Computed values

With r2SCAN+rVV10, we obtain for CH4 adsorbed on fluorinated monoclinic ZrO2(001) with 7.5 bridging F per nm² (non-dissociative adsorption, θ = 0.93 nm⁻²) a minimum C-Zr distance between adsorbate C and surface Zr of 3.10 angstrom and a largest C-H bond length change, adsorbed minus free molecule of 0.006 angstrom.